Within r²SCAN+rVV10 on r²SCAN geometries, amorphous SiOₓ (x = 1.75) containing one interstitial Na atom (Fermi energy at midgap) (remark: not checked against measurements; the glass is a bond-switching model) is found to have a thermodynamically stable charge state of 1 e.

Within DD-PBE0 on r²SCAN geometries, an extra Be atom in amorphous SiO2 (Fermi level at mid-gap) (remark: not checked against measurements; a learned potential made the glass; no lower charge was tried) is found to have a thermodynamically stable charge state of 2 e.

an extra Mo atom in organosilicate glass (SiCOH) with CH2 as a quarter of its bridges (Fermi energy at midgap) was studied in r²SCAN+rVV10 on r²SCAN geometries (remark: not checked against measurements; the glass is a bond-switching model; no lower charge was tried), where its thermodynamically stable charge state equals 1 e.

an extra K atom in amorphous SiOₓ with x = 1.5 (Fermi level at mid-gap) was studied in r²SCAN (remark: not checked against measurements; the glass is a bond-switching model), where its thermodynamically stable charge state equals 1 e.

Within r²SCAN, Cs_i in amorphous Si3N4 (Fermi energy at midgap) (remark: not checked against measurements; a learned potential made the glass; the guest binds to a flaw of the glass in some cells) is found to have a thermodynamically stable charge state of 1 e.

Within r²SCAN+rVV10 on r²SCAN geometries, Sb_i in amorphous SiO2 (Fermi energy at midgap) (remark: not checked against measurements; a learned potential made the glass) is found to have a thermodynamically stable charge state of 0.00 e.

Within DD-PBE0 on r²SCAN geometries, a single Na interstitial in borosilicate glass containing four B per 15 Si atoms (Fermi energy at midgap) (remark: not checked against measurements; the glass is a bond-switching model) is found to have a thermodynamically stable charge state of 1 e.

an added sodium atom in sp²-hybridized amorphous BN (Fermi energy at midgap) was studied in HSE06 on r²SCAN geometries (remark: not checked against measurements; the glass is a bond-switching model), where its thermodynamically stable charge state equals 1 e.